First-principles data

Ba3AsPO2Se6 (space group No. 156) was studied in r2SCAN (remark: doubtful: the cell and its end members may not have kept one structure), where its energy of mixing from Ba3P2O2Se6 and Ba3As2O2Se6 in the P-3m1 structure equals 1.578 meV/atom.